{"formula": "3C-carborundum", "case": "zinc atom occupying a silicon lattice site, 3C polytype, 0 charge state, S = 1, approximately C_3v symmetry", "xc": "r2SCAN on HSE06 geometries", "total spin population on the C atoms [electrons]": 1.77, "total spin population on the Si atoms [electrons]": 0.07, "total spin population on the Zn atoms [electrons]": 0.15}
{"formula": "carbon", "sg": "Fd-3m", "case": "defect pair of substitutional sulfur and a native carbon interstitial, q = +1, S = 1/2, approximately C1 symmetry", "xc": "DFT-HSE06", "total spin population on the C atoms [electrons]": 0.99, "total spin population on the S atoms [electrons]": 0.01}